First-principles data

| crystal | symmetry | system | functional | result |
|---|---|---|---|---|
| Sc3V2Si3 | P63/mcm | compare: elements | RPBE | volume in RPBE 16.77 Å³ per atom; formation energy in RPBE -0.653 eV per atom; largest moment on an atom in RPBE 0.00 μB |
| CuZr4P | P4/mcc | compare: mixture | RPBE | volume in RPBE 19.34 Å³ per atom; formation energy in RPBE -0.560 eV per atom |
| Y2Ni3Rh | R-3m | compare: elements | RPBE | volume in RPBE 16.56 Å³ per atom; formation energy in RPBE -0.507 eV per atom |
| InSb2Te4 | R-3m | compare: mixture | RPBE | volume in RPBE 39.86 Å³ per atom; formation energy in RPBE -0.154 eV per atom |